## LiBS2 (P3m1), +2% uniaxial strain along [0001]
LDA results
lowest optical phonon at the zone centre (negative if imaginary): 123.8 cm⁻¹

## hexagonal ZrHfCN (P-6m2, no. 187), -3% isotropic strain within the (0001) plane
AM05 results
density of states at the Fermi level: 0.252 states/eV per atom
energy relative to the unstrained cell: 41.96 meV/atom
mean in-plane stress, positive in tension: -19.24 GPa

## PtTe2 (P-3m1)
LDA results
formation energy: -0.42 eV/atom
experiment: formation enthalpy = -14 kcal/mol (298 K)

## trigonal ScInNP (P3m1, no. 156), +1.5% isotropic strain within the (0001) plane
PET-OMAD-S (machine-learned potential) results
volume: 19.4 Å³/atom

## tetragonal ZrOSe (I-4m2, no. 119)
GGA-PBEsol results
formation energy: -1.67 eV/atom

## trigonal Zn2Cd4SSe5 (P3m1, no. 156), -1.5% (0001) biaxial strain, out-of-plane dimension fixed
r²SCAN results
electron effective mass: 0.12 m_e

## tetragonal Zn2SiO4 (I4/mmm, no. 139)
GGA-PBE results
calculated band gap: 1.43 eV
experiment: Zn2SiO4 (willemite, R-3): band gap = 5.4 eV

## rhombohedral Zr3HfCN3 (R3m, no. 160)
r²SCAN results
volume: 12.2 Å³/atom

## PbCd3S2Se2 (Cm)
TPSS results
calculated band gap: 0.68 eV

## Co10NiPd (P3m1)
GGA-PBE results
magnetic moment: 1.46 μB/atom

## HfZrTi2O8 (Pm), -0.8% biaxial strain in the (001) plane
GGA-PBE results
lattice constant a: 6.215 Å
lattice constant b: 3.893 Å
lattice constant c: 9.462 Å
density: 3.579 g/cm³
mean distance to the nearest neighbour: 1.899 Å
shortest distance from Hf to its first shell of neighbours: 1.958 Å

## monoclinic Ti3HfSi3Ge (Pm, no. 6), +3.6% isotropic strain within the (010) plane
rSCAN results
volume: 16.3 Å³/atom

## triclinic SbI3Cl8 (P-1, no. 2)
PBE+D3(BJ) results
remark: doubtful
mean electronic relative permittivity: 4.548
long-wavelength refractive index (mean over directions): 2.133

## tetragonal CdZnO2 (P4/mmm, no. 123)
r²SCAN results
lowest optical phonon at the zone centre (negative if imaginary): -100.8 cm⁻¹

## rhombohedral SnSb2Se2Te2 (R3m, no. 160)
LDA results
formation energy: -0.21 eV/atom

## orthorhombic Nb2Pd3Se8 (Pbam, no. 55), +1% isotropic strain within the (001) plane
GGA-PBEsol results
energy relative to the unstrained cell: 0.446 meV/atom
mean in-plane stress, positive in tension: 0.396 GPa

## orthorhombic GeSi3O8 (Pmmm, no. 47), +1.6% isotropic strain within the (001) plane
rigid-ion Morse (force field) results
energy relative to the unstrained cell: 8.949 meV/atom
mean in-plane stress, positive in tension: 10.10 GPa

## MgCd2Zn2S5 (C2/m)
GGA-PBE results
formation energy: -0.65 eV/atom

## tetragonal RuSrO3 (I4/mcm, no. 140)
LDA results
magnetic moment: 0.18 μB/atom
experiment: RuSrO3 (perovskite): saturation moment per atom = 0.32 μB (approximate, ground state)

## tetragonal BAlN2 (P-4m2, no. 115), -0.5% isotropic strain within the (001) plane
GGA-PBEsol results
calculated smallest direct gap: 2.961 eV

## B2 AlPd (Pm-3m, no. 221)
PET-OMAD-S (machine-learned potential) results
formation energy: -0.89 eV/atom
experiment: AlPd (phase not stated): formation enthalpy = -180 kJ/mol

## tetragonal NbLi4O4 (I4/m, no. 87)
BLYP results
remark: doubtful: it includes the strain energy of another functional's geometry
formation energy: -2.34 eV/atom

## tetragonal Zn4CdTe5 (I-4m2, no. 119), ε_[001] = +0.5%, uniaxial
LDA results
electron effective mass: 0.08 m_e

## Au2CuSn3 (C2/m)
r2SCAN+rVV10 results
remark: doubtful: it includes the strain energy of another functional's geometry
formation energy: -0.12 eV/atom